First-principles data

| Crystal | System | Theory | Result |
|---|---|---|---|
| H-covered Si(001)-2×1 | reaction SiH4(g) + H* → SiH3* + H2(g) (exchange with a surface group; the molecule's Si atom gives one of its own H atoms to the leaving group, and takes the surface's) at a surface Si atom, 2.36 nm² cell | r2SCAN+rVV10 | R(Si-Si) in the transition-state geometry, new bond 3.71 Å; d(Si–H) at the TS (bond formed) 2.81 Å; R(H-H) in the transition-state geometry, new bond 1.15 Å; TS bond length r(Si–H), shortest of 3 bonds broken in the reaction 1.50 Å; TS bond length r(Si–H), longest of 3 bonds broken in the reaction 1.65 Å; lower bound on ν‡ (imaginary mode, absolute value) 1055 cm^-1 |
| H-terminated Si(001)-(2×1) apart from the reaction site, with one subsurface C atom directly below the reaction site | reaction Si2H6(g) → SiH3* + SiH3* (dissociative adsorption) at the two atoms of one dimer (bare Si and bare Si), 2.36 nm² cell | r2SCAN+rVV10 | Si-Si distance at the transition state (a bond that the reaction forms, shorter of two) 2.56 Å; Si-Si distance at the transition state (a bond that the reaction forms, longer of two) 2.90 Å; d(Si–Si) at the TS (bond cleaved) 2.42 Å; lower bound on ν‡ (imaginary mode, absolute value) 233 cm^-1 |